Simulation summary

r2SCAN meta-GGA predicts that Sr2CuMn3P4 in P-4m2, no. 115 has an electronic density of states near the Fermi level (within about 0.2 eV) of 0.533 states/eV per atom, a spin polarization near the Fermi level of -67.05 % and a largest single-site spin moment (m_max) of 4.169 Bohr magnetons.
r2SCAN meta-GGA predicts that GdPdSn in P-62m has a formation energy from the elements of -0.95 eV per atom.